The band of the umbrella of CH3 bonded to Si (2 modes per cell) at the reacting site after the step O-H* + SiMe2(NMe2)2 → O-SiMe2(NMe2)* + HNMe2 on hydroxylated m-HfO2(-111) surface (OH coverage: 2.3 nm⁻² terminal, 2.3 nm⁻² bridging) (lateral cell size 1.3 nm²) was studied in r2SCAN+rVV10 (remark: such values missed their lab check in r2SCAN+rVV10; the product may have lower forms), where its harmonic wavenumber of the lowest mode in the band equals 1254 cm⁻¹, its max. harmonic freq. in the band equals 1268 cm⁻¹, its harmonic IR band position for out-of-plane polarization equals 1268 cm⁻¹ and its harmonic wavenumber for an electric field parallel to the surface equals 1256 cm⁻¹.

Within ωB97M-V/C-PCM//B3LYP-D4, the aqueous Hf(OH)3-OHf(OH)3 + H2PO4⁻ reaction (Hf–O cleavage, HfO2 cluster model) (3 extra explicit H2O, [etchant] = 1 M, incoming ligand coordinates to the metal first) (remark: this method missed its lab check; in ωB97M-V/SMD it lies below a neighboring minimum, so is no barrier from that side; includes the metal's uptake of water; the metal may hold too few waters; forms with a further bridge, which can be much lower, were left out) is found to have a Gibbs energy of activation Δ‡G for TS1 measured from the isolated reactants (formation of the Hf-O bond, 25 °C) of -101.3 kJ mol⁻¹ and a ΔG of TS2 vs. separated reactants (H transfer, 25 °C) of -120.6 kJ mol⁻¹.

Within rev-vdW-DF2, the band of the antisymmetric C-H stretch of CH3 bonded to N (6 modes per cell) at the reacting site after the step Si-H* + Hf(NEtMe)4 → Si-Hf(NEtMe)3* + HNEtMe on fully H-covered Si(111) surface (one terminal H per first-layer Si) (lateral cell size 1.2 nm²) (remark: not checked against measurements; the product may have lower forms) is found to have an IR intensity per cell with the field normal to the surface of 35 km/mol.

the gas-phase reaction TaBr5 + HF → TaFBr4 + HBr was studied in CCSD(T)//PBE0-D3(BJ) (remark: not checked against measurements; the reactants first form a complex; the barrier from the reactants' complex may be much higher), where its apparent enthalpy barrier of the single step at 298 K, relative to infinitely separated reactants equals 4.6 kJ mol⁻¹.

Mo on Cu's site at the coherent twin boundary on (111) in copper (Fm-3m, #225) was studied in r²SCAN, where its Bader charge of Mo at the site nearest the fault plane equals 0.57 e, its nearest-neighbour distance of Mo at the site closest to the fault plane equals 2.567 Å, its molybdenum Bader net charge away from the fault (bulk-like site) equals 0.56 e, its nearest-neighbor distance of Mo far from the fault equals 2.568 Å and its defect relaxation volume away from the fault, in the bulk-like region equals 5.6 Å3.

Within ωB97M-V//ωB97X-D3(BJ), loss of Br⁻ from gaseous IrCl3Br⁻ to give IrCl3 (remark: not checked against measurements) is found to have a reaction energy for dissociation at 0 K of 3.09 eV.

SiI3OH adsorbed on Si-terminated Mo5Si3(110) was studied in detailed balance with unit sticking on optB88-vdW//rev-vdW-DF2 (remark: the same calculation in rev-vdW-DF2 missed its lab check on binding energies), where its log10 of the thermal desorption rate constant k_des in s⁻¹ at 200 °C equals 7.4, its log10 of the thermal desorption rate constant k_des in s⁻¹ at 300 °C equals 9.2 and its log10 of the thermal desorption rate constant k_des in s⁻¹ at 400 °C equals 10.5.

Within PBEsol ΔSCF on r2SCAN+rVV10 geometries, an N atom (in a molecule with no bond to the surface; bonded to 2 H and C; accepting an H bond from O, donating an H bond to O) of intact adsorbed BuNH2 on amorphous SiO2 bearing 4.1 OH groups per square nanometer (surface coverage 0.69 nm⁻²) (remark: not checked against measurements; one small patch, and a learned potential made the glass; the surface is metastable, as it has a lower form) is found to have a core-level N 1s binding-energy shift (relative to N bonded to 2 H and C in gaseous BuNH2) of 0.34 eV.

Within r²SCAN, copper diffusion by exchange with a vacancy in zirconium nitride (Fm-3m, #225) (substituting for Zr, as a complex with a vacant Zr site) (remark: not checked against measurements; activation energies built on it missed their lab check) is found to have a migration barrier in all three dimensions of 3.09 eV and a highest saddle-point energy for solute jumps, relative to the most stable solute–vacancy pair of 3.09 eV.

An O atom (bonded to 2 In and 1 Ga; 2.61 Å from the defect) at an O vacancy holding one H (charge +1; as H on metal; the missing O was bonded to 3 In and 1 Ga; nearest metals In at 2.0 Å, In at 2.2 Å, In at 2.3 Å, Ga at 2.8 Å and Zn at 3.2 Å) in amorphous In-Ga-Zn-O (In:Ga:Zn = 3:1:2) was studied in r²SCAN (remark: such values missed their lab check; a learned potential made the glass), where its ¹⁷O quadrupole coupling constant (C_Q) equals 4.69 MHz and its electric field gradient asymmetry parameter equals 0.70.

*CH2CCH → *CHCCH + *H over Mo(110) was studied in harmonic transition-state theory on RPBE//rev-vdW-DF2, where its log10(k_f/s⁻¹) at 200 °C equals 5.4, its log10(k_f/s⁻¹) at 300 °C equals 6.7, its log10(k_f/s⁻¹) at 400 °C equals 7.6 and its lg(k_rev/s⁻¹) at 300 °C, site-normalised, unit coverages equals 4.3.

An O atom (bonded to 2 In and 2 Zn at 1.98 to 2.24 Å) in amorphous InGaZnO4 quenched at 3 K/ps (quenched structure 2, no defects) was studied in LAK on r2SCAN geometries (remark: such values missed their lab check; a learned potential made the glass), where its ¹⁷O quadrupole coupling constant (C_Q) equals -2.18 MHz.

Within ωB97M-V/SMD//B3LYP-D4, the first-formed intermediate en route to Si-N bond rupture when HCl attacks SiF3-NHSiH3 (a cluster representing silicon nitride) in water (3 further explicit waters, etchant at 1 mol/L, its parts already together, associative path; at this point: adduct) is found to have a Si-N Wiberg bond order (bond to the leaving group) of 0.76, a q_IAO(central Si) of 1.99 e, an IAO-derived partial atomic charge on the N being displaced of -1.18 e and a new-bond Si–O Wiberg index of 0.38.

Within HSE, an O atom (bonded to 2 Si at 1.58 to 1.60 Å with an angle of 149°; 4.6 Å into the amorphous Si2N2O from the interface) in a stack of Si2N2O/Si(001) (remark: one small model of the interface) is found to have a net charge on O from ground-state IAO population analysis of -0.93 e.

Within r²SCAN, w-Al0.75Sc0.25N:Ga with Ga at 16.7% of cation sites ((0001) film, in-plane biaxial strain +3%, a single quasi-random Al28Sc12Ga8N48 configuration) (remark: the same calculation in r2SCAN+rVV10 missed its lab check) is found to have a thickness-mode electromechanical coupling coefficient kt² of 24.4 %.

the aqueous-phase reaction between CH3C(O)OOH and GeHF(GeH3)2 forming CH3COOH and GeF(OH)(GeH3)2 (1 M undissociated species in pure water, implicit solvent only) was studied in PBE0-D3(BJ)/SMD//B3LYP-D4 (remark: checked against only a few measurements), where its Δ_rG(25 °C) equals -371.6 kJ mol⁻¹.